Computed values

| compound | symmetry | theory | remark | ΔEf [eV/atom] |
|---|---|---|---|---|
| orthorhombic Hf2TaNbGe2 (hafnium tantalum niobium germanide) | Immm | r2SCAN+SOC | doubtful: it includes the strain energy of another functional's geometry | -0.7 |